First-principles data

1. W in Im-3m: PBEsol + transition-state theory with r2SCAN vibrations (remark: the same calculation in r2SCAN missed its lab check on diffusion in compounds, but not in pure metals) diffusion activation energy Q of W for net transport, not tracer diffusion, at 300 °C 5.13 eV, log10 of the mass-transport (non-tracer) diffusion coefficient of W in cm²/s at 100 °C -70.6, log10 of the mass-transport (non-tracer) diffusion coefficient of W in cm²/s at 300 °C -46.4, log10 of the mass-transport (non-tracer) diffusion coefficient of W in cm²/s at 400 °C -39.7